Simulation summary

Formula, Space group, Method, Remark, Heat of formation [eV atom⁻¹], experiment
Ga2SSe2, I41md, r2SCAN+D4, doubtful: it includes the strain energy of another functional's geometry, -0.71, -
BaLaPd2P2, P-3m1, PET-OMat-S (machine-learned potential), -, -1.15, -
Sr6SnO8, Fm-3m, PBEsol, -, -2.66, -
FeMo2Mn, F-43m, AM05, -, 0.13, -
Pb3SiO8, R-3, LAK, doubtful: it includes the strain energy of another functional's geometry, -1.30, -
TiVMo2O6, R3, WC, doubtful: it includes the strain energy of another functional's geometry, -2.31, -
ZrZn2Ge, P4/mmm, HSE06, -, -0.43, -
Hg4ZnS4Te, Imm2, PBEsol, -, -0.28, -
TaCo2Al, P4/mmm, PBEsol, -, -0.41, -
SC16 GaAs, Pa-3, r2SCAN, -, -0.29, GaAs (F-43m): formation enthalpy -17.7 kcal/mol (298 K)
KRb3Sr4As4, I4mm, r2SCAN, -, -0.98, -
LiAgSe, F-43m, r2SCAN, -, -0.77, -
NaAsCO, R-3, LDA, -, -0.10, -
YHfZr2N, P4/mmm, mBEEF, -, -0.61, -
NbAu2Zn3, P4/mmm, r2SCAN+rVV10, -, -0.17, -
LaNi4Ag, F-43m, PBEsol, doubtful, -0.19, -